1. Si at the Σ3 (110) twist grain boundary in bcc W, one solute atom per 0.85 nm²: r2SCAN (remark: not checked against measurements) free-surface segregation energy from a substitutional site in bulk W (negative if bound) (solute at its most stable site on either fracture surface) -1.68 eV